| formula | symmetry | case | theory | remark | result |
|---|---|---|---|---|---|
| TiF4 adsorbed on Si-terminated C54-TiSi2(111) precovered with 13.2 F per nm² | - | 1.36 nm² cell | rev-vdW-DF2 | the surface itself rearranges; the layer rearranges into a lower form than its reference; an adsorbed state may be short-lived; the layer has a lower arrangement that the search missed; the search may have missed a lower arrangement of the layer; may include a further rebuilding of the surface; the layer is metastable | maximum Ti–F bond distance in the adsorbate 1.76 Å |
| Ga7AlAs8 | F-43m | Ca on Ga's site, an ordered alloy, on the 24g site with 4 As neighbours at a mean 2.46 Å, in the growth that favours it most, with chemical potentials relative to the elements of -2.56 eV for Ca and -0.87 eV for Ga | r2SCAN with HSE06 band edges | not checked against measurements | formation energy (charge 0, Fermi level at VBM) 2.57 eV; formation energy (charge -1, Fermi level at VBM) 2.74 eV; formation energy with the Fermi level at midgap 2.00 eV |
| clean p(2×2)-reconstructed Ge(100) surface with asymmetric dimers | - | band of the umbrella of CH3 bonded to N (4 modes per cell) at the reacting site after the step Hf(NEtMe)4 → Hf(NEtMe)3* + NEtMe*, slab model with a cell area of 1.3 nm² | GGA-PBEsol | another conformer than in r2SCAN+rVV10; the product may have lower forms | harmonic band position averaged over modes with intensities as weights 1359 cm-1 |
| excess nitrogen atom in a-W4N | - | mean across supercells | r2SCAN meta-GGA | not checked against measurements; the glass itself settled at a site, which makes this unsure; the glass itself settled at a saddle, which makes this unsure; exchange with the host's own atoms wasn't searched, and may be easier; a learned potential made the glass | quantum zero-point correction to the diffusion activation energy -0.03 eV |
| SiH3SiH2SiH2 adsorbed on the CH2CHCH2-precovered Si-terminated NiSi2(111) surface (5.2 CH2CHCH2/nm²) | - | periodic surface cell of 1.15 square nanometres | optB88-vdW//rev-vdW-DF2 | the same calculation in rev-vdW-DF2 missed its lab check on clean surfaces; the surface itself rearranges; an adsorbed state may be short-lived; the layer has a lower arrangement that the search missed; the search may have missed a lower arrangement of the layer | weakening of adsorption relative to the clean surface (positive if weaker) 0.96 eV |
| zinc-blende gallium phosphide | - | point defect Ru_Ga, most stable configuration of each charge state | r2SCAN meta-GGA | the spin is unsure; not checked against measurements | lowest principal elastic dipole moment at charge -1 and EF = Ev (positive sign: defect expands the lattice) -6.1 eV; elastic dipole tensor, middle principal component, q = -1, EF at VBM, positive if the defect expands the lattice 0.2 eV; largest principal elastic dipole component, q = -1, Fermi level referenced to and set at the VBM (positive sign for lattice dilation) 0.2 eV |
| rhombohedral barium titanate | - | point defect Ru_i | DD-RSH-CAM | a lower state may be missing; less sure for a partly filled d or f shell; this method missed its lab check | transition level (4+/3+) above Ev 1.55 eV; transition level (4+/3+) below Ec 3.64 eV; triple donor level (3+/2+) above Ev 2.70 eV; triple donor level (3+/2+) below Ec 2.49 eV; double donor level (2+/+) above Ev 3.12 eV; double donor level (2+/+) below Ec 2.07 eV |
| ordinary Si-Si bond with an additional hydrogen atom close to the interface between SiO2 and fully relaxed Si0.5Ge0.5(001) | - | at a depth of 0.7 Å in the Si0.5Ge0.5 from interface 2 | TASK | one site in one model; a metastable level in HSE06; the same calculation in HSE06 missed its lab check | defect transition level (+1/0) above EV of Si0.5Ge0.5 0.33 eV |
| bare monoclinic HfO2(-111) | - | Mo atom (bonded to O and 4 Cl, and to O of the surface) of intact adsorbed MoOCl4, coverage 0.76 per nm² | PBEsol ΔSCF on r2SCAN+rVV10 geometries | not checked against measurements; less sure, as electrons probably drifted into a level that the hole pulls down; less sure for a transition metal in a compound | Mo 3d5/2 BE relative to that of Mo coordinated to O and 4 Cl in MoOCl4 vapor -2.19 eV |
| Cu | Fm-3m | in uniaxial strain normal to (111), lateral lattice held | r2SCAN meta-GGA | past the first instability in r2SCAN | elastic strain energy per atom under a tensile strain of 15% 152.6 meV per atom |
| bixbyite scandium oxide | - | point defect Ru_i, μi = μi(pure element) for every species | HSE06 hybrid DFT | a lower state may be missing; a hybrid suits this metal reservoir poorly; not checked against measurements | formation energy with the Fermi level at midgap 2.92 eV; preferred defect charge q with the electron chemical potential at mid-gap 2 e; formation energy (charge +4, Fermi level at VBM) -4.83 eV; formation energy (charge +3, Fermi level at VBM) -4.30 eV; formation energy (charge +2, Fermi level at VBM) -2.79 eV; formation energy (charge +1, Fermi level at VBM) 1.25 eV |
| α-quartz SiO2 | P3221 | Hf on Si's site next to S on O's site, charge -1, spin 1/2, about C1 symmetry, nucleus: Si with 4 O at 1.60 to 1.62 Å, 4.89 Å from the atom with the most spin | PBEsol on HSE06 geometries | this charge is never the stable one | local spin population from Voronoi analysis 0.010 electrons |
| indium gallium oxide (amorphous, 2 In per 1 Ga) | - | H atom (neighbours Ga at 1.90 Å (which has 4 O), In at 1.95 Å (4 O), In at 2.43 Å (5 O); nearest O at 2.47 and 2.51 Å) at an O vacancy holding one H (charge +1; as H on metal; the missing O was bonded to 2 In and 1 Ga; nearest metals Ga at 2.0 Å, In at 2.1 Å, In at 2.2 Å, In at 3.4 Å and In at 3.6 Å) | LAK on r2SCAN geometries | such values missed their lab check, which had only other elements; a learned potential made the glass; includes a lasting rearrangement of the glass | quadrupolar coupling C_Q(²H) 0.030 MHz; EFG asymmetry parameter η 0.86 |
| single In adatom on bare W-terminated WC(0001) | - | - | transition-state theory on rev-vdW-DF2 with r2SCAN+rVV10's prefactor | the same calculation in r2SCAN+rVV10 missed its lab check on barriers; only a scale, as the barrier is under 3 kT | adatom hop rate per path along the easy diffusion direction at 25 °C 2.8e+11 s⁻¹; adatom hop rate per path along the easy diffusion direction at 100 °C 4.2e+11 s⁻¹; adatom hop rate per path along the easy diffusion direction at 250 °C 6.6e+11 s⁻¹; adatom hop rate per path along the easy diffusion direction at 400 °C 8.5e+11 s⁻¹ |
| aqueous [Ga(C10H13N2O8)(H2O)] complex | - | octahedral, singlet, ligand bound by 2 amine N and 3 carboxyl O, protonated at carboxyl O; ligand, in any protonation state: ethylenediaminetetraacetate | ωB97M-V/SMD//B3LYP-D4 with no outer waters | - | Wiberg bond index (WBI) for Ga–O(carboxyl) 0.45; lowest Ga–N(amino) Wiberg bond order 0.33; maximum Wiberg bond index between Ga and ligand amine N 0.35; Wiberg index of the gallium–water bond 0.41 |
| bare monoclinic ZrO2(001) substrate | - | ordered monolayer of the sulfonic acid C12H26O3S (R-SO3H → RSO3* + H*, R = dodecyl, H* on a surface anion), Γ = 3.73 molecules nm⁻², 1/cell | optB88-vdW on rev-vdW-DF2 geometries | not checked against measurements; the surface may rebuild to a lower form | reaction energy per molecule relative to the uncoated surface and gas-phase molecules (negative = favorable) -4.21 eV |
| non-crystalline As2Se3 | - | reaction As-Se + HF → As-F + H-Se of one molecule with one As-Se bond, at the transition state, at one 2.43 Å As–Se bond picked for a low product, with the attacked As bonded to 3 Se, and the leaving Se to 2 As at 88° to the bond | r2SCAN+rVV10 | a learned potential made the glass; other bonds change too; the highest of 3 saddles | atoms-in-molecules (AIM) charge on the As undergoing attack 0.60 e; QTAIM charge of the leaving Se atom -0.18 e; partial charge (Bader) on the molecule's F -0.74 e; q_Bader(transferred H) 0.17 e |
| HfS2 (P-3m1) with 2.08% N substitution for S (6.2×10²⁰ cm⁻³) | - | bulk layered phase, periodic dopants (q = 0), cell fixed to the undoped r2SCAN+rVV10 lattice | r2SCAN on r2SCAN+rVV10 geometries | not checked against measurements | SOC-induced change in E_VBM − EF (undoped host, rigid-band approximation, same hole concentration) 0.000 eV |
| LiNbO3-type lithium tantalate | - | point defect Co_i, μi = μi(pure element) for every species | rev-vdW-DF2 with HSE06 band edges | a lower state may be missing; not checked against measurements | formation energy with the Fermi level at midgap 0.60 eV; preferred defect charge q with the electron chemical potential at mid-gap 3 e |
| Al(CH3)3 on acac-precovered Mo(321) (1.8 acac/nm²) | - | 1.67 nm² cell, acac: acetylacetonate | RPBE//rev-vdW-DF2 | the same calculation in rev-vdW-DF2 missed its lab check on clean surfaces; an adsorbed state may be short-lived; it may split as it lands; the layer has a lower arrangement that the search missed | Ead (negative = bound) -0.67 eV |
| heteroepitaxial Si0.5Ge0.5 on Si(001) constrained to the substrate's in-plane lattice constant | - | Si atom (bonded to 2 Si at 2.37 to 2.50 Å and 1 Ge at 2.41 Å; 1.9 Å from the defect's centre; 3.5 Å into the Si0.5Ge0.5 from the interface) at a Si vacancy (charge -1; spin moment 1 μB; 4.9 Å into the Si0.5Ge0.5 from the interface) in a stack | PBEsol ΔSCF on HSE06 geometries | atoms' shifts narrowly missed their lab check; one small model of the interface; the frozen core made Si's shifts 12% too large in test molecules | initial-state contribution to the Si 2p core-level shift relative to the mean line position inside defect-free Si0.5Ge0.5 0.24 eV |
| hydrolysis of the Al–N bond in the AlN cluster model Al(NH2)2(NH3)-NHAl(NH2)2(NH3) by H2O in aqueous solution | - | +3 explicit H2O, pure H2O, hydrolysis | PBE0-D3(BJ)/SMD//B3LYP-D4 | this method missed its lab check; includes the metal's uptake of water; the metal may hold too few waters; forms with a further bridge, which can be much lower, were left out | complexation free energy at 25 °C (reactant complex minus separated reactants) -186.2 kJ/mol; Gibbs free energy of activation for Al–N bond cleavage at 25 °C relative to the separated reactants -153.8 kJ/mol; Gibbs free energy of the product complex relative to the separated reactants at 25 °C -201.8 kJ/mol |
| alpha-gallium nitride | - | Fe_Ga–In_Ga, net spin moment: 4 μB for charge +1, 5 μB for charge 0 | r2SCAN meta-GGA | such barriers missed their lab check, and real ones can be far lower | classical electron-capture energy barrier from the crossing of the configuration-coordinate curves, initial charge +1 1.37 eV; classical activation energy for hole capture at charge 0, from the CC diagram 0.05 eV |
| BN | F-43m | Si on B's site next to a vacancy of N, charge +1, spin 1/2, about Cs symmetry, nucleus: N with 4 B at 1.52 to 1.56 Å, 1.52 Å from the atom with the most spin, mean of 2 alike | DD-PBE0 on HSE06 geometries | - | isotropic ¹⁴N hfcc 9.86 MHz; ¹⁴N anisotropic hyperfine constant b (A∥ = a + 2b) 2.25 MHz; e²Qq/h (¹⁴N) 0.17 MHz; local spin population from Voronoi analysis 0.038 electrons |